First-principles data

Crystal, Symmetry, System, Functional, Remark, Result
ordered Ga0.25Al0.75As0.625Sb0.375, Cm, "neutral vacancy on the antimony sublattice (site 2 of 3), 48-atom simulation cell", DFT-HSE06, "doubtful: the moment doesn't fit the electron count, so bands are partly filled on this k-mesh", theoretical HOMO-LUMO energy gap ΔE_HL 0.000 eV; cell spin magnetic moment 0.500 μ_B; max. atomic spin moment m_s 0.108 μ_B
CuTa2O6, Imm2, "Nb substituting for Ta, 1 in 8", DFT-r2SCAN, -, theoretical HOMO-LUMO energy gap ΔE_HL 1.114 eV
WMoSSe3, P21/m, "neutral S-on-W antisite, 24-atom cell", HSE06+D3(BJ), -, theoretical HOMO-LUMO energy gap ΔE_HL 0.000 eV
InGa5Sb6, P3m1, -, DFT (LDA), -, theoretical HOMO-LUMO energy gap ΔE_HL 0.000 eV